Sn at the Hf position neighboring Ta at the Hf position (Sn$_{\mathrm{Hf}}$–Ta$_{\mathrm{Hf}}$) in monoclinic HfO$_2$ (space group P2$_1$/c) (charge 0, spin 1/2, about C1 symmetry, nucleus: O with 3 Hf at 2.14 to 2.21 Å and 1 Sn at 2.21 Å, 2.21 Å from the atom with the most spin) was studied in DD-PBE0 on HSE06 geometries (remark: this charge is never the stable one), where its isotropic ¹⁷O hyperfine coupling a equals -83.2 MHz, its axial ¹⁷O hyperfine coupling b (A∥ = a + 2b) equals -10.7 MHz, its quadrupole coupling eQVzz/h of ¹⁷O equals -1.45 MHz and its net spin on the atom (in its Voronoi cell) equals 0.077 electrons.
F at the O position neighboring Ge at the Al position (F$_{\mathrm{O}}$–Ge$_{\mathrm{Al}}$) in alpha-Al$_2$O$_3$ (charge -1, spin 1/2, about C1 symmetry, nucleus: O with 4 Al at 1.88 to 1.96 Å, 2.91 Å from the atom with the most spin) was studied in PBEsol on HSE06 geometries (remark: this charge is never the stable one), where its isotropic ¹⁷O hyperfine coupling a equals -63.5 MHz, its axial ¹⁷O hyperfine coupling b (A∥ = a + 2b) equals -5.18 MHz, its quadrupole coupling eQVzz/h of ¹⁷O equals 2.44 MHz and its net spin on the atom (in its Voronoi cell) equals 0.056 electrons.
Within DD-PBE0 on HSE06 geometries, Nb at the Zr position neighboring the O self-interstitial (Nb$_{\mathrm{Zr}}$–O$_{\mathrm{i}}$) in m-ZrO$_2$ (charge 0, spin 1/2, about C1 symmetry, nucleus: O with 2 O at 2.03 to 2.31 Å and 3 Zr at 2.12 to 2.36 Å, part of the defect and with the most spin) (remark: this charge is never the stable one) is found to have an isotropic ¹⁷O hyperfine coupling a of -54.3 MHz, an axial ¹⁷O hyperfine coupling b (A∥ = a + 2b) of -93.4 MHz, a quadrupole coupling eQVzz/h of ¹⁷O of -8.14 MHz and a net spin on the atom (in its Voronoi cell) of 0.577 electrons.